Computed values

Calculations on gaseous Ni(OH)(hfac)⁺ (doublet, cation of: (hexafluoroacetylacetonato)(hydroxo)nickel) with ωB97X-D3(BJ) (remark: a ground state's spin is unsure) yield a minimum center–ligand bond length r(Ni–O) of 1.704 angstrom, a maximum centre-to-ligand Ni–O distance of 2.061 angstrom, a smallest angle between two Ni–O bonds at the same Ni atom of 87 degrees and a largest O–Ni–O bond angle of 160 degrees.